DFT results

## silicon (space group Fd-3m), tellurium on the silicon site at the undissociated screw dislocation, Burgers vector 1/2⟨110⟩, line along ⟨110⟩, core structure: glide set, reconstructed with a double period, one defect per 15.4 Å of line
r²SCAN results
remark: this method missed its lab check
defect–dislocation binding energy at EF = EV + 0.21 eV, positive for attraction: 0.73 eV
defect–dislocation binding energy at EF = EV + 0.57 eV, positive for attraction: 1.18 eV